CdHg₂Te₅Zn₂ in R3m, rhombohedral
functional: vdW-DF3-opt2
volume: 33 Å³ per atom

HgPb₅Se₃Te₃ in P3m1, trigonal
functional: GFN1-xTB (tight binding)
lowest optical phonon at the zone centre (negative if imaginary): 36.42 cm⁻¹

B₂FeInO₆ in R-3, rhombohedral, +1% uniaxial strain along [11-20]
functional: TASK
remark: not the ground state
largest spin moment on one atom: 4.310 μB

Co₂FeNPd in P4/mmm, tetragonal
functional: LDA+SOC
net moment: 1.2 μB per atom